We ran transition-state theory on r2SCAN+rVV10 on dimethylbis(methylcyclopentadienyl)hafnium adsorbed on a full inhibitor layer of bis(dimethylamino)dimethylsilane (bound by SiMe2(NMe2)2 + H* → SiC4H12N* + C2H7N; 2.1 per nm²), less one molecule per cell, on amorphous SiO$_{2}$ with 4.1 OH/nm² (A = 1.45 nm² per cell) (remark: not checked against measurements; one patch of a glass that a learned potential made; the reference layer relaxed to a lower form; the slab has a lower form; with estimated vibrations) and found that its Arrhenius activation energy E$_{a}$,des for desorption of the intact molecule, T = 250 °C is 0.76 eV, its log10 of the attempt frequency for molecular desorption in s⁻¹ at 250 °C is 18.4, its log10[k$_{des}$,mol (s⁻¹)] at 150 °C is 9.3, its log10[k$_{des}$,mol (s⁻¹)] at 250 °C is 11.0 and its log10[k$_{des}$,mol (s⁻¹)] at 350 °C is 12.2. We ran transition-state theory on r2SCAN+rVV10 on Mo(CO)6 adsorbed on a full inhibitor layer of pyridine (bound by pyridine → C5H4N* + ½ H2; 4.7 per nm²), less one molecule per cell, on clean (110) facet of W (A = 1.48 nm² per cell) (remark: not checked against measurements; with estimated vibrations) and found that its Arrhenius activation energy E$_{a}$,des for desorption of the intact molecule, T = 250 °C is 0.79 eV, its log10 of the attempt frequency for molecular desorption in s⁻¹ at 250 °C is 16.4, its log10[k$_{des}$,mol (s⁻¹)] at 150 °C is 7.0, its log10[k$_{des}$,mol (s⁻¹)] at 250 °C is 8.8 and its log10[k$_{des}$,mol (s⁻¹)] at 350 °C is 10.0.